HSE06-D3(BJ)//r2SCAN+rVV10 predicts that the reaction [C4H9S]* + HfCpCl3 → Cl* + [C4H9S]Hf(C5H5)Cl2 (HfCpCl3 = trichloro(cyclopentadienyl)hafnium) at a full inhibitor layer of butanethiol (bound by BuSH + OH* → C4H9S* + H2O; 3.3 per nm²) on amorphous HfO₂ with 6.7 OH/nm² (A = 1.19 nm² per cell) (remark: not checked against measurements; one patch of a glass that a learned potential made) has an overall reaction energy, separated reactants to separated products of 0.24 eV.